1. SnGeO₄ (I4̄m2, No. 119): DFT-PBEsol (remark: doubtful) average ε∞ 4.197, long-wavelength index of refraction (isotropic average) 2.049
2. CsKPtC₂ (P3m1, No. 156): DFT-PBEsol (remark: doubtful) average ε∞ 7.338